| formula | symmetry | system | method | calculated first bright exciton energy (based on the G0W0 gap) [eV] |
|---|---|---|---|---|
| petedunnite (CaZnSi2O6) | C2/c | gap: G0W0 | the Bethe-Salpeter equation (on r2SCAN's bands, from G0W0's gap) | 7.19 |
| rhombohedral SeF6 | R-3 | gap: G0W0 | the Bethe-Salpeter equation (on r2SCAN's bands, from G0W0's gap) | 6.53 |